Crystal & Space group & System & experimental value & Method & Remark & Conduction band minimum below the vacuum level [eV] \\
\hline
ordered WS1.5Se0.5 & Cm & two-dimensional structure, 2 ML & - & PBE+D3(BJ) & doubtful & 4.34 \\
ordered Ga0.5Al0.5N & R-3m & (11-20) facet, t_film = 8.9 Å & - & DFT (PBE) & - & 4.35 \\
sodium copper chloride (NaCuCl2) & P3m1 & (11-20) facet, t_film = 4.1 Å & - & DFT (PBE) & - & 2.44 \\
CaZrS3 & Pnma & (010) surface, 7.4 Å film & - & DFT (PBEsol) & - & 4.12 \\
ordered In0.5Ga0.5N & P3m1 & (11-20) facet, t_film = 10.1 Å & - & r²SCAN+D4 & - & 4.49 \\
titanium tin selenide (TiSnSe4) & P21/m & two-dimensional structure, 1 monolayer & - & DFT-LDA & - & 5.59 \\
ordered Mg0.5Zn0.5O & P3m1 & (11-20) facet, t_film = 8.2 Å & - & revPBE & - & 3.41 \\
Bi3SbSe6 & - & two-dimensional structure & - & r2SCAN meta-GGA & doubtful & 4.93 \\
lead chloride & Fm-3m & (110) facet, t_film = 7.3 Å & - & HSE06 hybrid DFT & - & 3.04 \\
BScSe3 & I-4m2 & (100) facet, t_film = 3.6 Å & - & DFT (PBEsol) & - & 4.69 \\
BiSbSeTe2 & R3m & two-dimensional structure, 3 ML & - & PBE0@PBE & doubtful & 4.21 \\
magnesium lead sulfide (MgPbS2) & Pmmn & (010) facet, t_film = 11.4 Å & - & DFT (PBEsol) & - & 3.06 \\
TiSiC2 & P63mc & (10-10) surface, 5.5 Å film & - & DFT (PBE) & - & 2.92 \\
ordered Sn0.5Si0.5O2 & C2221 & (110) facet, t_film = 5.1 Å & - & DFT-LDA & - & 5.89 \\
GeSb2Se4 & - & two-dimensional structure & - & rev-vdW-DF2 & doubtful & 5.77 \\
Bi2Te3 & R-3m & sheet, 1 layer & Bi2Te3 (R-3m): electron affinity = 5.2 eV & PBE+D3(BJ) & - & 4.31 \\
titanium dioxide-II & Pbcn & (100) facet, t_film = 6.8 Å & TiO2 (rutile, P42/mnm): electron affinity = 4 eV (single crystal, vacuum-reduced n-type, derived using Au work function 4.9 eV, Au Schottky barrier height) & DFT-LDA & - & 5.55 \\
rock-salt magnesium sulfide & - & (001) facet, t_film = 7.8 Å & - & r²SCAN+rVV10 & - & 2.49 \\
CdS & - & (11-20) film, about 8 Å thick, with Se for the outermost S & - & DFT (PBE) & - & 3.94 \\
calcium zinc fluoride (CaZnF4) & I41/a & (001) facet, t_film = 8.2 Å & - & DFT (PBEsol) & - & 3.21 \\
cadmium lead oxide (CdPbO2) & P21/m & (010) facet, t_film = 6.0 Å & - & DFT (PBEsol) & - & 3.07 \\
ordered Cd0.5Hg0.5Se0.5Te0.5 & R3m & (11-20) facet, t_film = 8.9 Å & - & DFT (PBEsol) & - & 4.48 \\
Cd3Se2S & Cmc21 & (010) surface, 3.7 Å film & - & DFT (PBEsol) & - & 3.84 \\
magnesium mercury zinc telluride (MgHgZnTe3) & P3m1 & (11-20) facet, t_film = 9.0 Å & - & r2SCAN meta-GGA & - & 3.76 \\
tantalum rhodium sulfide (TaRhS4) & - & two-dimensional structure & - & DFT (PBE) & - & 5.42 \\
α-quartz SiO2 & P3221 & (0001) surface, 5.5 Å film & SiO2 (phase not stated): electron affinity = 0.9 eV & HSE06@PBE & - & 4.21 \\
zinc-blende HgSe & F-43m & (110) surface, 20.0 Å film & - & DFT (PBE) & - & 5.26 \\
CIn2S & P3m1 & (11-20) facet, t_film = 5.7 Å & - & DFT (PBEsol) & - & 4.56 \\
ordered Sn0.5Ge0.5S0.5Te0.5 & Cm & (010) facet, t_film = 8.4 Å & - & rSCAN & - & 3.98 \\
indium gallium aluminum arsenide (InGaAlAs3) & - & (10-10)-oriented film, thickness ≈ 7 Å, indices referred to the ordered cell & - & PBEsol+D3(BJ) & - & 4.05 \\
As2Ga3Sb & I-4m2 & (100) facet, t_film = 10.3 Å & - & PBE+D3(BJ) & - & 4.07 \\
CaZnO2 & R-3m & (11-20) surface, 8.0 Å film & - & HSE03 & - & 2.10 \\